Calculated properties

Compound, Symmetry, System, Functional, Result
NiPt3S8, R-3m, -, HSE06+D3(BJ), calculated Eg^dir 1.060 eV
ZnCu2O4, I4_1/a, -, AM05, calculated Eg^dir 0.752 eV
AuCl3, P2_1/c, [001]–[010] shear strain: +4.5%, GW (G0W0@r²SCAN), calculated Eg^dir 3.232 eV; median optical transition energy 7.755 eV
Zn4S2SeTe, Pm, (001)-plane biaxial strain: -2.4%, HSE06, "calculated Eg^dir 1.571 eV; directionally averaged hole effective mass (harmonic mean) 0.336 mₑ; total energy per atom referenced to zero strain 9.766 meV/atom; average in-plane normal stress (+ tensile, − compressive) -2.890 GPa"
BaZrF6, Fm-3m, -1.5% biaxial strain in the (110) plane, PBEsol, calculated Eg^dir 7.084 eV
SnZnSCl2, Cmcm, "uniaxial [001] strain of +1.6%, laterally clamped", r²SCAN+rVV10, calculated Eg^dir 2.806 eV
C6H14N4O4S2, P-1, P = 2 GPa, evGW0@r²SCAN, calculated Eg^dir 5.790 eV
Pb3O4, Pbam, -, HSE06, calculated Eg^dir 2.644 eV; directionally averaged hole effective mass (harmonic mean) 0.663 mₑ
COS, R3m, -, DD-r²SCANH, calculated Eg^dir 8.790 eV
Cd2Pb4TeSSe4, C2, -, GW (G0W0@r²SCAN), calculated Eg^dir 0.991 eV
LiNCO, R3m, -, HSE06, calculated Eg^dir 6.497 eV
Zn2Cu4SiGeS4Te4, Amm2, -, HSE06, calculated Eg^dir 0.556 eV